According to r²SCAN+U, SrZnMnP2O8 (P-1) (remark: without LO-TO splitting) has a highest-frequency Γ mode without LO–TO splitting of 1161 1/cm. At the r²SCAN+rVV10 level, KCu2NbSe4 (Ama2) (remark: without LO-TO splitting) shows a highest-frequency Γ mode without LO–TO splitting of 333 1/cm. At the r²SCAN level, maleevite (BaSi2B2O8) (remark: without LO-TO splitting) shows a highest-frequency Γ mode without LO–TO splitting of 1164 1/cm. At the r²SCAN+rVV10 level, BiBr3 (C2/m) (remark: without LO-TO splitting) shows a highest-frequency Γ mode without LO–TO splitting of 168 1/cm.